the reaction Nb(CH3)3Cl2* → Nb(CH3)3Cl* + Cl* on Si-terminated NbSi2(10-12); rev-vdW-DF2 (remark: the barrier may be too low, as DFT didn't follow the whole path); breaking Nb-Cl bond distance at the TS: 3.38 angstrom; ν‡ (magnitude of the imaginary frequency, fixed slab): 85 cm⁻¹; net atomic Bader charges summed over the adsorbate in the transition state: -1.23 e; E_ZPE(TS) − E_ZPE(IS): -0.05 eV